Simulation summary

Task: estimate the r2SCAN+U result for K3MnF6 [P21/c].
Answer: ΔEf -2.99 eV per atom